DFT results

Compound	Symmetry	Case	Method	Remark	Result
silicon (100) surface, initially bare with p(2×2) buckled dimers, after adsorption of 5.1 × 10¹⁴ HF molecules/cm²	-	1.18 nm^2 surface supercell	r2SCAN+rVV10	a rebuilt layer, which a real surface needn't reach	mean Bader charge before the modification (surface Si bonded to 1 H of the added atoms) -0.02 e; mean Bader charge after the modification (surface Si bonded to 1 H of the added atoms) 0.76 e; mean length of the intact back bonds to Si before the modification (surface Si bonded to 1 H of the added atoms) 2.352 Å; mean length of the intact back bonds to Si after the modification (surface Si bonded to 1 H of the added atoms) 2.367 Å
NiAl (110), bare	-	reaction RuCp2 → C10H9Ru* + H* (by C-H scission; RuCp2 = bis(cyclopentadienyl)ruthenium), simulation cell cross-section 0.92 nm²	optB88-vdW//r2SCAN+rVV10	r2SCAN+rVV10 missed its lab check on barriers	activation barrier (from the adsorbed state) 1.03 eV; transition-state energy (relative to the separated reactants) 0.31 eV
clean Cu(111) surface versus an a-SiO2 surface with 4.1 OH groups per nm²	-	initial uptake of methoxo(methyl)bis(methylcyclopentadienyl)hafnium after the inhibitor aniline (100 Pa; a layer with a one-molecule gap in each cell wherever it stays), p_precursor = 10 Pa	transition-state theory on optB88-vdW//r2SCAN+rVV10 (no better than guessing on published processes)	r2SCAN+rVV10 missed its lab check on sticking probabilities; first steps on ideal surfaces, not a film's selectivity; one patch of a glass that a learned potential made; the limits are for a further step that takes 1 s or no time; the reference surface relaxed to a lower form; the slab has a lower form; this approach missed its lab check on selectivity; uptake on Cu(111) is rough	lower limit of log10 of the uptake rate on Cu(111) over that on SiO2 (150 °C) -10.3; lower limit of log10 of the uptake rate on Cu(111) over that on SiO2 (250 °C) -9.7; lower limit of log10 of the uptake rate on Cu(111) over that on SiO2 (350 °C) -9.2; upper limit of log10 of the uptake rate on Cu(111) over that on SiO2 (150 °C) -2.1; upper limit of log10 of the uptake rate on Cu(111) over that on SiO2 (250 °C) -3.1; upper limit of log10 of the uptake rate on Cu(111) over that on SiO2 (350 °C) -3.6
incoming O atom adsorbed on Ru(0001) with 9.8 CO per nm² already on the surface	-	cell cross-section 1.02 nm^2	RPBE//rev-vdW-DF2	the same calculation in rev-vdW-DF2 missed its lab check on clean surfaces	formation energy (against H2O(g) and H2(g)) 0.42 eV; change in adsorption energy from the clean surface (positive if weaker) 0.60 eV
the reaction O2* → 2 O* on Rh(111) precovered with 9.9 O per nm²	-	1.01 nm² cell	harmonic transition-state theory on rev-vdW-DF2	this method missed its lab check on clean surfaces' barriers; the layer rearranges into a higher form than its reference, and a lower one may exist; the search may have missed a lower arrangement of the layer; any barrier to entering the layer is left out	log10 of the reaction probability per collision from the gas (300 °C, if the layer doesn't block it) -5.7
HfF4(100) with one added HfF4 unit	-	reaction Hf* + F* + HCl(g) → HfCl* + HF(g) at the added Hf atom (originally bonded to 6 F), 1.52 nm² cell	r2SCAN+rVV10	not checked against measurements	reaction energy of the ligand's uptake 0.26 eV
methylated amorphous SiO2 (a model of SiOCH), with 2.8 Si-CH3 and 1.4 OH per nm²	-	SiH2I2 adsorbed on a full inhibitor layer of (dimethylamino)trimethylsilane (bound by SiMe3(NMe2) + H* → SiC3H9* + C2H7N; 0.7 per nm²), 1.45 nm² cell	transition-state theory on HSE06-D3(BJ)//r2SCAN+rVV10	not checked against measurements; one patch of a glass that a learned potential made; the slab may have a lower form; with estimated vibrations	log10 of the rate constant of molecular desorption in s⁻¹ (250 °C) 10.6; log10 of the rate constant of molecular desorption in s⁻¹ (400 °C) 12.0; log10 of the rate constant of molecular desorption in s⁻¹ (550 °C) 12.9
diamond-cubic Ge	Fd-3m	interstitial W, in the growth that favours it most, with chemical potentials relative to the elements of 0 eV for W	r2SCAN with HSE06 band edges	an unsure finite-size correction; a lower state may be missing; not checked against measurements	formation energy with Fermi level at valence band top (charge +1) 4.84 eV; formation energy with Fermi level at valence band top (charge 0) 5.29 eV; formation energy with Fermi level at valence band top (charge -1) 6.37 eV; formation energy with Fermi level in mid gap 5.22 eV
transformation of H2O2 plus Ge(OH)3(OGeH3) into Ge(OH)3(OOH) plus GeH3(OH) under aqueous conditions	-	un-ionized molecules at 1 M in pure water, without explicit solvation	ωB97M-V/C-PCM//B3LYP-D4	checked against only a few measurements	Gibbs energy of reaction at 25 °C 20.9 kJ/mol
wurtzite-type ZnO with sodium substituted on 4.17% and gallium on 4.17% of the cation sites	-	zero external stress, random alloy modelled by one Zn44Na2Ga2O48 SQS	LDA	not checked against measurements	lattice constant a 3.198 Å; lattice constant c 5.161 Å
amorphous In-Zn oxide (In:Zn = 1:1)	-	Zn atom (bonded to 4 O at 1.91 to 2.03 Å) (the 3rd highest in coupling of 3 such), defect-free, quenched sample 1	HSE06 on r2SCAN geometries	such values missed their lab check; a learned potential made the glass	quadrupole coupling C_Q of ⁶⁷Zn -18.9 MHz
P42/nmc-phase ZrO2 whose cation sites are 6.25% B and whose O sites are 1.56% vacant, the vacancies compensating the dopant	-	zero external stress, random alloy modelled by one Zr30B2O63 SQS	LDA	the same calculation in r2SCAN+rVV10 missed its lab check; the tetragonal cell is distorted, and is tetragonal only on average	mean static permittivity (at fixed strain) 33.1; lowest principal static permittivity (at fixed strain) 27.4; middle principal static permittivity (at fixed strain) 32.8; highest principal static permittivity (at fixed strain) 39.0
Ca-substituted perovskite SrTiO3 (4 Ca on Sr sites per 8 formula units)	-	one quasi-random cell, (110) film at -2% biaxial strain, space group Pm, pseudocubic axes a ≤ b, single domain at 0 K and fixed strain	PBEsol	the same calculation in r2SCAN+rVV10 missed its lab check; the perovskite cell's tilts and polarity may come from its cation order; for one orientation of the dopants; the cell is polar, so this may be a frozen ferroelectric's response; omits the quantum motion that keeps real SrTiO3 non-polar	mean static permittivity 103; static permittivity normal to the film 116; static permittivity along a 178; static permittivity along b 45.9; static permittivity along c 84.2
a-InGaZnO (In:Ga:Zn = 2:1:2)	-	mean spectrum of 32 random O atoms, defect-free, 1 eV broadening, energy axis calibrated against the measured ZnO peak	LAK with a full core hole on r2SCAN geometries	not checked against measurements; a learned potential made the glass	peak cross-section of the O K-edge absorption (the only peak) 0.93 Mb
the gas-phase dissociative ionization e⁻ + SiMe2Et → SiMe2 + C2H5⁺ + 2 e⁻	-	-	PBE0-D3(BJ)//ωB97X-D3(BJ)	not checked against measurements	thermochemical threshold energy at 0 K 10.79 eV
Ti substituting for Ta in amorphous Ta4N5	-	mean value over the sites sampled	r²SCAN	not checked against measurements; a learned potential made the glass	substitution energy (against bulk Ti and bulk Ta) -1.18 eV
a-GaZnO (Ga:Zn = 5:1)	-	O atom (bonded to 2 Ga and 1 Zn; 3.11 Å from the defect) at interstitial H (charge -1; as H on metal; nearest metals Zn at 1.7 Å, Ga at 1.7 Å, Zn at 3.1 Å, Ga at 3.2 Å and Zn at 3.2 Å)	HSE06 on r2SCAN geometries	such values missed their lab check; a learned potential made the glass; usually not the lowest form at this charge; includes a lasting rearrangement of the glass	quadrupole coupling C_Q of ¹⁷O 4.94 MHz
gaseous IrBr3⁻	-	doublet, anion of: iridium tribromide	B2GP-PLYP-D3(BJ)//ωB97X-D3(BJ)	a ground state's spin is unsure	electronic energy of the quartet relative to the doublet 0.14 eV
Si-N bond breaking by acid hydrolysis (H3O⁺ in water, Si3N4 cluster model Si(NH2)2(OH)-NH2)	-	3 additional explicit water molecules, 1 M etchant, associative mechanism	DLPNO-CCSD(T)/CBS//B3LYP-D4 plus ωB97M-V/SMD solvation	this method missed its lab check; a structure keeps a stray imaginary mode	Gibbs energy of the first intermediate relative to the separated reactants (adduct, 25 °C) -24.1 kJ/mol
YAG (Y3Al5O12)	Ia-3d	Hf on Y's site	HSE06	-	distance from the Hf atom to its nearest neighbour, O (charge +1) 2.19 Å; displacement of the Hf atom from the lattice site (charge +1) 0.00 Å; distance from the Hf atom to its nearest neighbour, O (charge 0) 2.25 Å; displacement of the Hf atom from the lattice site (charge 0) 0.00 Å
clean Mo(110)	-	inhibitor layer of benzoic acid (bound by PhCOOH → C7H5O2* + ½ H2), simulation cell cross-section 1.54 nm²	RPBE//r2SCAN+rVV10	r2SCAN+rVV10 missed its lab check on layers' densities and losses	reaction energy per added molecule (from 0 to 0.7 per nm²) -2.20 eV; reaction energy per added molecule (from 0.7 to 1.3 per nm²) -1.70 eV; reaction energy per added molecule (from 1.3 to 2 per nm²) -1.78 eV; reaction energy per added molecule (from 2 to 2.6 per nm²) -0.02 eV
clean RuAl(110) slab	-	N atom (bonded to 2 C and Zr; N-C 1.45 Å, N-Zr 2.12 Å) of intact adsorbed Zr(NMe2)4, at a coverage of 1.00/nm²	RPBE ΔSCF on r2SCAN+rVV10 geometries	not checked against measurements; the hole is probably overscreened in this small cell; a charge-transfer final state, so the main line may lie higher	core-level N 1s binding-energy shift (relative to N bonded to 2 C and Zr in gaseous Zr(NMe2)4, after adding the adsorbate-free surface's work function) -0.49 eV
m-hafnium(IV) oxide	-	Rh on the Hf site (Rh_Hf), spin state with total moment 0 μB for defect charge -3 and 1 μB for defect charge -4, metastable form of the defect at charge -3	HSE06	a lower electronic state was found; one charge is never the lowest (negative U); the host also self-traps holes; such barriers missed their lab check, and real ones can be far lower	Marcus capture barrier (hole capture at charge -4) 1.92 eV
beta-Ga2O3	C2/m	Sb on Ga's site, octahedral Ga site, charge +2, no free-carrier scattering, 1e20 defects/cm³, averaged over directions	HSE06 (partly with r2SCAN force constants) + T-matrix and Boltzmann transport	the same calculation in r2SCAN missed its lab check on dopants that give free carriers; the defect's scattering is probably a little low	lattice thermal conductivity at 300 K (free paths limited by boundaries to 20 nm) 5.22 W/(m K); lattice thermal conductivity at 300 K (free paths limited by boundaries to 100 nm) 8.24 W/(m K); lattice thermal conductivity at 300 K (free paths limited by boundaries to 1000 nm) 12.3 W/(m K)
gas-phase dissociative electron attachment e⁻ + Zr(MeCp)Me → Zr(MeCp) + CH3⁻	-	-	ωB97M-V//ωB97X-D3(BJ)	not checked against measurements; a ground state's spin is unsure	thermochemical threshold energy at 0 K 3.09 eV
4H-carborundum	-	Co on the Si site (Co_Si), 4H polytype, charge -1, spin 2, on the hexagonal site of Si, about Cs symmetry, nucleus: Co with 4 C at 1.98 to 2.00 Å, part of the defect and with the most spin	HSE06	transition-metal guests' couplings missed their lab check; the ground state is unsure; the orbital term is left out, and may be large	isotropic ⁵⁹Co hyperfine coupling a -90.7 MHz; axial ⁵⁹Co hyperfine coupling b (A∥ = a + 2b) 40.9 MHz
InGaZnO4 (amorphous, low density, 5.53 g/cm³)	-	O atom (bonded to 1 Ga and 2 Zn; 3.45 Å from the defect) at an O vacancy (charge 0; the missing O was bonded to 2 In and 1 Ga; nearest metals Ga at 1.2 Å, In at 1.8 Å, In at 2.6 Å, Ga at 3.3 Å and Zn at 3.6 Å)	HSE06 on r2SCAN geometries	such values missed their lab check; a learned potential made the glass	quadrupole coupling C_Q of ¹⁷O 5.27 MHz
gas-phase reaction VO(OiPr)3 + HF → VOF(OiPr)2 + iPrOH	-	-	transition-state theory on ωB97M(2)//PBE0-D3(BJ)	not checked against measurements; the barrier from the reactants' complex may be much higher	log10 of the rate per molecule in s⁻¹ under 100 Pa of the co-reactant (200 °C) 2.3; log10 of the rate per molecule in s⁻¹ under 100 Pa of the co-reactant (300 °C) 2.4; log10 of the rate per molecule in s⁻¹ under 100 Pa of the co-reactant (400 °C) 2.5
the gas-phase reaction Ag(C5Me5) → Ag + C5Me5	-	-	a collision-limit estimate on ωB97M-V//PBE0-D3(BJ)	not checked against measurements	log10 of an upper bound on the high-pressure rate constant in s⁻¹ (200 °C) 5.1; log10 of an upper bound on the high-pressure rate constant in s⁻¹ (300 °C) 7.2; log10 of an upper bound on the high-pressure rate constant in s⁻¹ (400 °C) 8.6
wurtzite AlN with 33.3% Yb on the cation sublattice	-	unstressed, one Al32Yb16N48 SQS, uniform polarity inversion across the flat-layer hexagonal state	r2SCAN+rVV10	4f levels left out	volume per cation site (at the transition state) 23.62 Å³; c/a ratio (at the transition state) 1.284; calculated band gap (at the transition state) 1.95 eV
monoclinic zirconium(IV) oxide	P21/c, monoclinic	H in an interstitial position (H_i), charge 0, spin 1/2, about C1 symmetry, nucleus: Zr with 7 O at 2.05 to 2.30 Å, 5.71 Å from the atom with the most spin	r2SCAN on HSE06 geometries	this charge is never the stable one	net spin on the atom (in its Voronoi cell) 0.010 electrons
a-GaZnO (Ga:Zn = 1:5)	-	O atom (neighbours Zn at 1.93 Å (which has 3 O), Zn at 1.95 Å (4 O), Zn at 2.00 Å (4 O), Zn at 2.14 Å (5 O); 3.65 Å from the defect) at an O vacancy (charge +1; the missing O was bonded to 5 Zn; nearest metals Zn at 2.2 Å, Zn at 2.2 Å, Zn at 2.3 Å, Zn at 2.4 Å and Zn at 2.7 Å)	r²SCAN	a learned potential made the glass; it may ionize in a larger cell; this form is never the stable one in HSE06	net s spin on the atom (in its PAW sphere) 0.004 electrons; net p spin on the atom (in its PAW sphere) 0.043 electrons